DFT results

hexagonal Ti2Sn (P6_3/mmc), Li_Sn, 1 of 12 replaced | r2SCAN (remark: doubtful) | substitution energy E_sub 2.20 eV
β-magnesium silicide, Ir_Mg, 1 of 32 replaced | r2SCAN | substitution energy E_sub 1.46 eV
stannite copper cadmium tin sulfide (I-42m), Bi_Cu, 1 of 8 replaced | mBEEF (remark: doubtful: it includes the strain energy of another functional's geometry) | substitution energy E_sub 2.45 eV
rhombohedral CsScS2 (R3m), Sb_S (site 2 of 2), 1 of 14 replaced | PBEsol | substitution energy E_sub 3.78 eV
stannite Cu2CdGeSe4 (I-42m), In substituting for Cu, 1 in 8 | PET-OMat-S (machine-learned potential) | substitution energy E_sub 0.52 eV
famatinite (Cu3SbS4), Au_Sb, 1 of 4 replaced | SevenNet-l3i5 (machine-learned potential) | substitution energy E_sub 1.33 eV
monoclinic ordered Sn0.6Ge0.4 (Cm), Sb_Ge (next to 3 Ge and 1 Sn), 1 of 12 replaced | MACE-MPA-0 (machine-learned potential) | substitution energy E_sub 0.11 eV
triclinic V3TaNb2C6 (P-1), Zr_Nb, 1 of 4 replaced | PET-OMAD-S (machine-learned potential) | substitution energy E_sub -0.62 eV
In2Ga2As3Sb (Fmm2), Ge substituting for Sb, 1 in 4 | SOGGA | substitution energy E_sub 0.61 eV
In5N2PAs2 (Cm), Sb substituting for As, 1 in 6 | r2SCAN | substitution energy E_sub 0.85 eV
tetragonal Pd5InGe (P4/mmm), Au_Pd (12-fold site), 1 of 20 replaced | PET-MAD-S 1.6 (machine-learned potential) | substitution energy E_sub 0.41 eV
NiAs-type MgTe (P63/mmc), V substituting for Mg, 1 in 36 | r2SCAN+D3(BJ)-ATM | substitution energy E_sub 0.90 eV
cubic WAl12 (Im-3), Pb_W, 1 of 4 replaced | mBEEF (remark: doubtful: it includes the strain energy of another functional's geometry) | substitution energy E_sub 3.39 eV
triclinic ZnIn2SSe3 (P1), Br_Se (site 2 of 3), 1 of 15 replaced | PET-OMat-S (machine-learned potential) | substitution energy E_sub -0.12 eV
cubic niobium-tin, vanadium-for-tin substitution, 1 of 8 replaced | PBEsol | substitution energy E_sub 0.60 eV
HfO2 (Pca21), Sn substituting for Hf, 1 in 8 | optB88-vdW (remark: doubtful: it includes the strain energy of another functional's geometry) | substitution energy E_sub 6.35 eV
cubic Au4Sn3 (I-43d), Sb_Sn, 1 of 12 replaced | r2SCAN | substitution energy E_sub 0.35 eV
orthorhombic Al3P2As (Cmc2_1), Cd_Al (site 2 of 3), 1 of 36 replaced | LDA (remark: doubtful: it includes the strain energy of another functional's geometry) | substitution energy E_sub 1.90 eV
cubic CeSb (cerium antimonide) (Fm-3m), Bi_Sb, 1 of 16 replaced | PBEsol | substitution energy E_sub 0.48 eV
tetragonal NbNi14Zn (P4/mmm), Ru_Ni (site 4 of 5), 1 of 28 replaced | r2SCAN | substitution energy E_sub 0.52 eV
monoclinic zinc diarsenide, Au_Zn (site 1 of 2), 1 of 16 replaced | PBEsol | substitution energy E_sub 0.81 eV
2H-tungsten diselenide, Cr_W, 1 of 8 replaced | GAM (remark: doubtful: it includes the strain energy of another functional's geometry) | substitution energy E_sub 0.39 eV
tetragonal ZrNb2Al (P4/mmm), In_Al, 1 of 8 replaced | r2SCAN | substitution energy E_sub 0.38 eV
tetragonal Sc3VRu4 (P4/mmm), Ta_Sc (14-fold site), 1 of 12 replaced | rev-vdW-DF2 (remark: doubtful: it includes the strain energy of another functional's geometry) | substitution energy E_sub -0.34 eV